DFT results

r²SCAN gives orthorhombic TiCuAs (No. 62) a density of 7.15 g/cc, a cohesive energy per atom of 4.38 eV/atom and a density of states at the Fermi energy of 0.251 per eV per atom.